Calculated properties

1. (110)-oriented Fe4TaHf5 surface (No. 123), film 6.6 angstroms in thickness: HSE06 (remark: doubtful) E_vac − E_F 4.35 eV
2. Rh3ScB2 (No. 191), neutral vacant B site (Va_B), supercell of 36 atoms: PBEsol DOS near E_F (about ±0.4 eV) 0.434 states/eV per atom
3. MgNiSi (Pnma), (010) surface, 5.9 Å film: HSE12s DOS near E_F (about ±0.2 eV) 0.312 states/eV per atom
4. (10-11)-oriented CoAs2O6 surface (No. 162), film 9.1 angstroms in thickness: r2SCAN (remark: not the ground state) surface energy 1.02 J m-2
5. Hf3SrN4 (No. 194), neutral Sr self-interstitial (Sr_i), supercell of 48 atoms: r2SCAN maximum displacement of a host atom from its unrelaxed position 0.623 Å
6. ordered Hf0.5Zr0.5O2 (No. 88), neutral H interstitial (H_i), 24-atom cell, μ_i = μ_i(pure element): PBEsol ΔE_f 2.77 eV
7. Hg3ZnS4, (010) film, about 8 Å thick (on the ordered crystal's own axes): PBEsol valence band maximum below the vacuum level 5.69 eV
8. InTi3N2 (No. 194), neutral In on the Ti site (In_Ti) (6-fold site), supercell of 48 atoms: r2SCAN mean outward NN displacement Δr around the defect 0.066 Å, maximum displacement of a host atom from its unrelaxed position 0.087 Å
9. (110)-oriented PtRuP surface (No. 216), film 11.8 angstroms in thickness: r2SCAN+SOC surface energy 1.83 J m-2
10. CdMg3AsSe2I (No. 1): SCAN0 (remark: doubtful: it includes the strain energy of another functional's geometry) alloy formation enthalpy from the I-4 parent compounds Cd4AsSe2I and Mg4AsSe2I -5.665 meV atom⁻¹
11. RhPt3Pd3 (R-3): PBEsol (remark: without LO-TO splitting) ω_max(Γ) 231 cm^-1
12. Fr4TeO5 (No. 79), Nb replacing Te (Nb_Te), site fraction 1/4: PBEsol (remark: doubtful: the cell's symmetry or starting geometry may have kept it from a lower structure) largest atomic spin magnetic moment 0.236 μ_B
13. Pd2Y3Si3 (No. 11), neutral vacant Pd site (Va_Pd), supercell of 32 atoms: PBEsol DOS near E_F (about ±0.4 eV) 0.513 states/eV per atom
14. Pb4Al4PdNi3 (No. 215): PET-OMat-S (machine-learned potential) volume per atom 19.6 Å^3/atom
15. Hf2Ge (No. 140), Ni replacing Ge (Ni_Ge), site fraction 1/8: r2SCAN substitutional energy 1.63 eV
16. Al3Ag2Sr (No. 191): r2SCAN DOS near E_F (about ±0.4 eV) 0.262 states/eV per atom
17. BaCoSeSO8 (Cm): HSE06 onset of the high-absorption region (α ≥ 10/μm) 7.058 eV, reflectivity R(λ = 589 nm) 5.814 %, n(589 nm) 1.635, extinction coefficient at 589 nm 0.000, n(193 nm) 1.792, extinction coefficient at 193 nm 0.017
18. (11-20)-oriented lead hafnate surface (No. 148), film 11.3 angstroms in thickness: r2SCAN conduction band minimum below the vacuum level 2.41 eV
19. GeSiC (I41md), (100) surface, 10.0 Å film: LDA E_vac − E_F 4.75 eV
20. (100)-oriented Pd8Fe2Sb surface (No. 12), film 20.0 angstroms in thickness: PET-OMat-S (machine-learned potential) surface energy 1.66 J m-2
21. CdZn3Cs4As4 (No. 121): PBEsol B_0 20 GPa
22. ZnCa3Sr (No. 8): MACE-MPA-0 (machine-learned potential) lowest Γ-point phonon frequency excluding acoustic modes (imaginary reported as negative) 38.21 cm^-1
23. In2Pd4SnSbBi2 (No. 8): r2SCAN+SOC (remark: doubtful: it includes the strain energy of another functional's geometry) formation enthalpy -0.33 eV per atom
24. (001)-oriented thallium triiodide surface (No. 62), film 9.6 angstroms in thickness: r2SCAN+SOC (remark: doubtful: it includes the strain energy of another functional's geometry) surface energy 0.08 J m-2